crystal & system & functional & remark & log₁₀ of the net reaction rate per surface site (s⁻¹) at 150 °C, side reactions ignored & log₁₀ of the net reaction rate per surface site (s⁻¹) at 250 °C, side reactions ignored & log₁₀ of the net reaction rate per surface site (s⁻¹) at 350 °C, side reactions ignored \\
\hline
bare (111) face of copper & reaction Ru(EtCp)2 → Ru(EtCp)* + EtCp* (Ru(EtCp)2 = bis(ethylcyclopentadienyl)ruthenium) at a full inhibitor layer of methanesulfonic acid (bound by MeSO3H → CH3SO3* + ½ H2; 5.4 per nm²), less one molecule per cell,, supercell area 1.48 nm², p$_{gas}$ = 10 Pa & transition-state theory on optB88-vdW//r2SCAN+rVV10 & not checked against measurements; a surface atom is drawn up, over an unknown barrier; from a constrained structure, not a true saddle; the final products' energy is unknown; the inhibitors move aside, over an unknown barrier; the reference layer relaxed to a lower form; with estimated vibrations & -18.6 & -15.1 & -12.8 \\
amorphous SiO2 with 4.1 OH per nm² & reaction [C2H3O2]* + Hf(NO3)4 → NO3* + [C2H3O2]Hf(NO3)3 at a full inhibitor layer of acetic acid (bound by AcOH + OH* → C2H3O2* + H2O; 3.4 per nm²), less one molecule per cell,, 1.45 nm² cell, gas at 10 Pa & transition-state theory on rev-vdW-DF2//r2SCAN+rVV10 & not checked against measurements; one patch of a glass that a learned potential made; the slab has a lower form; with estimated vibrations & -13.7 & -11.6 & -10.2 \\